| Compound | Space group | System | Functional | Remark | Result |
|---|---|---|---|---|---|
| MnSe | P4/nmm | Bi substituting for Se, 1 in 16 | r2SCAN | doubtful | total spin magnetic moment of the cell 0.500 Bohr magnetons; largest atomic spin magnetic moment 4.220 Bohr magnetons |
| TiGeO4 | P2/c | - | SCAN0 | - | calculated widest gap in the density of states around E_F 5.019 eV; calculated occupied-unoccupied gap 5.019 eV |
| CuHfPd | - | (110) film, about 7 Å thick | LDA | - | vacuum work function 4.52 eV |
| Sc3InAl3N7 | Cm | neutral Al vacancy (site 3 of 3), 42-atom cell, from the pure elements | SevenNet-l3i5+D3(BJ) (machine-learned potential) | - | defect formation energy 5.75 eV |